With PBE+D3(BJ), we obtain for NbWS₂Se₂ (P3m1) a cell volume per atom of 19.1 A^3/atom.
With r²SCAN, we obtain for TiPb2TaO6 (Pmm2) (on the lattice of AlPb2TaO6) a density of states N(E) averaged over approximately E_F ± 0.2 eV of 0.280 states/eV per atom.
With LDA, we obtain for Ga₃AlN₂AsP (Cm) ((010) in-plane biaxial strain of -0.75%) an elastic strain energy of 1.116 meV/atom and an average in-plane stress (tensile positive) of -1.601 GPa.
With PBE, we obtain for TiGeSi₂N₄O₂ (P1) (uniaxial strain ∥ [010]: +2%) a length of lattice vector a of 5.081 Å, a lattice parameter b of 5.621 Å, a lattice parameter c of 5.502 Å, a theoretical density of 3.160 g/cc, an average nearest-neighbor distance ⟨d_NN⟩ of 1.716 Å and a shortest Ge–neighbor distance in the first coordination shell of 1.794 Å.